tetragonal Li$_2$MgIn$_2$ (P4/mbm)
functional: r2SCAN meta-GGA
calculated E$_{gap}$: 0.00 eV

CdTi(BO3)2 (R-3c)
functional: r²SCAN+rVV10
calculated E$_{gap}$: 3.21 eV

hexagonal Zr$_2$MoTc$_3$ (P6$_3$/mmc)
functional: DFT (PBE)
calculated E$_{gap}$: 0.00 eV

tetragonal NaZnP (P4/nmm)
functional: HSE06 hybrid DFT
calculated E$_{gap}$: 1.73 eV

trigonal Tl$_2$SnP$_2$S$_6$ (P$\bar{3}$)
functional: HSE06 hybrid DFT
calculated E$_{gap}$: 1.10 eV

Li2PbSiO4 (I-42m)
functional: DD-r²SCANH with spin-orbit coupling
calculated E$_{gap}$: 4.72 eV

orthorhombic Ba$_2$Bi$_2$Te (Immm)
functional: r²SCAN+rVV10
calculated E$_{gap}$: 0.00 eV

monoclinic TaWO$_5$I (Cm)
functional: HSE06 hybrid DFT
calculated E$_{gap}$: 0.95 eV